Calculated properties

## CmTaO4 in No. 13
r2SCAN results
elastic stiffness C11: 288 GPa
elastic stiffness C12: 104 GPa
elastic stiffness C13: 131 GPa
elastic stiffness C22: 198 GPa
elastic stiffness C23: 100 GPa
elastic stiffness C33: 296 GPa

## Mg2Pd9Zn in No. 123
r2SCAN results
mean ε2 over 800–2500 nm (interband only, no Drude term): 36

## BiAs (bismuth arsenide) in No. 225
r2SCAN+rVV10 results
⟨q_Bader⟩(Bi): 0.70 e
⟨q_Bader⟩(As): -0.70 e

## Li2In5 in No. 127
r2SCAN results
absorption cross section per unit volume of a small sphere in water from 400 to 700 nm: 5.9 μm²/μm³
absorption cross section per unit volume of a small sphere in water from 700 to 1350 nm: 1.4 μm²/μm³

## Cd4Al6MoO16 in No. 217
r2SCAN shifted to the HSE06 gap results
E_onset (direct absorption, α = 10/μm): 5.91 eV
α at 589 nm (direct transitions only): 0.00 per μm
η_max of an ideal 0.5 μm thick solar cell (direct transitions only): 0.0 %

## Y4In3Ga in No. 123
r2SCAN results
G: 26.1 GPa
Young's modulus of elasticity: 68.8 GPa
ν: 0.32
ρ_calc: 6.27 g/cm³
B: 63.4 GPa
AU: 4.2

## MoNi6Sb in No. 25
r2SCAN results
volume per atom: 12.0 Å3/atom

## Na3La2(BO3)3 in No. 38
HSE06 results
calculated smallest direct gap: 5.49 eV
calculated SOC-corrected band gap: 5.49 eV

## HoIrSi in No. 62
r2SCAN results
Re(ε) at 633 nm: 6.3
imaginary permittivity ε″ at 633 nm: 13

## MgCo6As4 in No. 187
r2SCAN results
elastic stiffness C11: 272 GPa
elastic stiffness C12: 107 GPa
elastic stiffness C13: 103 GPa
elastic stiffness C33: 227 GPa
elastic stiffness C44: 68.5 GPa

## Y4ScMg5 in P4/mmm
r2SCAN results
first-neighbor distance r(Sc–Mg): 3.15 Å
first-neighbor distance r(Y–Mg): 3.29 Å

## BaYAgSe3 in No. 63
r2SCAN+rVV10 results
effective hole mass parallel to a: 0.38 m0
hole effective mass along [001]: 0.92 m0
hole effective mass along b: 1.1 m0

## Rb4NaCuO2Se in No. 123
r2SCAN+rVV10 results
magnitude of CQ(Na): 11.5 MHz
Na NQR frequency ν_NQR (highest line): 5.77 MHz
EFG Vzz (Cu): -10.3 ×10²¹ V/m²
ηQ(Cu): 0.00
magnitude of CQ(Cu): 54.7 MHz
Cu NQR frequency ν_NQR (highest line): 27.3 MHz

## Pd3Au12In in No. 123
r2SCAN results
unscreened Drude plasma energy: 6.35 eV
smallest principal value of unscreened ħω_p: 6.02 eV
plasmonic quality factor −ε1/ε2 at 633 nm: 0.94
solar absorptance of an opaque sample: 28 %
luminous transmittance of a 10 nm thick film: 36 %
spectral width of the indefinite-permittivity range: 0.00 eV

## NiSnF6·6H2O in No. 148
r2SCAN+U+rVV10 results
magnetic moment per atom: 0.08 μB/atom

## Y2RuAu in No. 123
r2SCAN results
interband ε2 at 3 eV: 9.2
interband ε2 at 5 eV: 7.4

## C11H12O7S in No. 11
r2SCAN+rVV10 results
formation enthalpy: -0.52 eV per atom

## Ba4N2F in No. 166
r2SCAN+rVV10 results
number of electrons in occupied 5p states per Ba atom: 5.9
EF-referenced center of mass of the occupied Ba 5p partial DOS: -13.80 eV
number of electrons in occupied 2p states per N atom: 4.7
EF-referenced center of mass of the occupied N 2p partial DOS: -1.86 eV
number of electrons in occupied 2p states per F atom: 5.7
EF-referenced center of mass of the occupied F 2p partial DOS: -7.10 eV

## C22H28MgN2O10 in No. 2
r2SCAN+rVV10 results
⟨q_Bader⟩(N): -1.36 e
⟨q_Bader⟩(H): 0.27 e
⟨q_Bader⟩(Mg): 1.76 e
⟨q_Bader⟩(C): 0.28 e
⟨q_Bader⟩(O): -1.28 e

## V6CrRu in No. 200
r2SCAN results
magnetic moment per atom: 0.00 μB/atom

## Na2BaPbBr6 in R3
r2SCAN+rVV10 results
Br 4p-band center vs. VBM (occupied states): -1.29 eV

## Ca2Te3O8 in No. 2
r2SCAN results
average atomic basin volume of calcium from Bader analysis: 11.9 Å^3
average atomic basin volume of tellurium from Bader analysis: 20.0 Å^3
average atomic basin volume of oxygen from Bader analysis: 15.8 Å^3

## Ba4NpN5 in No. 79
HSE06 results
calculated energy band gap: 1.58 eV

## LaYNiPt in No. 38
r2SCAN results
number of electrons in occupied 3d states per Ni atom: 8.9
EF-referenced center of mass of the occupied Ni 3d partial DOS: -1.61 eV
number of electrons in occupied 5d states per Pt atom: 9.0
EF-referenced center of mass of the occupied Pt 5d partial DOS: -3.64 eV